First-principles data

Al3Ni2Ba in Cmcm
functional: r2SCAN meta-GGA
G: 52 GPa
elastic modulus: 130 GPa

AuLa in Pnma
functional: r2SCAN meta-GGA
G: 18 GPa
elastic modulus: 50 GPa

Hf3Ge in P4_2/n
functional: r2SCAN meta-GGA
G: 68 GPa
elastic modulus: 174 GPa

ZnCu2SiTeSe3 in P1
functional: r²SCAN+rVV10
G: 30 GPa
elastic modulus: 80 GPa

Mg2Cd3TeS4 in I-4m2
functional: r2SCAN meta-GGA
G: 17 GPa
elastic modulus: 46 GPa

Ti7SiN8 in Fm-3m
functional: r2SCAN meta-GGA
G: 179 GPa
elastic modulus: 445 GPa

Cu4KS4 in P-3m1
functional: r2SCAN meta-GGA
G: 24 GPa
elastic modulus: 65 GPa

Co23B6 in Fm-3m
functional: r2SCAN meta-GGA
G: 87 GPa
elastic modulus: 233 GPa

MnBa2O4 in I4/mmm
functional: r2SCAN meta-GGA
G: 56 GPa
elastic modulus: 144 GPa

Cu3Au-type Ni3Mn
functional: r2SCAN meta-GGA
G: 100 GPa
elastic modulus: 254 GPa

Ir3Ge7-type molybdenum antimonide
functional: r2SCAN meta-GGA
G: 57 GPa
elastic modulus: 148 GPa

AlBa3Sb3 in Cmce
functional: r²SCAN+rVV10
G: 18 GPa
elastic modulus: 45 GPa